## low-density amorphous InGaZnO4 (4.75 g/cm³), O vacancy holding two H (charge +1; as H2; the missing O was bonded to 2 In, 1 Ga and 1 Zn; nearest metals Zn at 2.2 Å, Ga at 2.3 Å, In at 2.6 Å, In at 2.6 Å and Ga at 3.2 Å)
HSE06 on r²SCAN geometries results
remark: not checked against measurements; a learned potential made the glass; this form is never the stable one in HSE06
standard deviation of the whole ESR pattern from In, Ga and H hyperfine splittings: 75.2 mT
standard deviation of the whole ESR pattern from In, Ga and H hyperfine splittings (without the nucleus that adds most): 47.8 mT
participation ratio of the spin (as a share of a cell of about 170 atoms): 0.042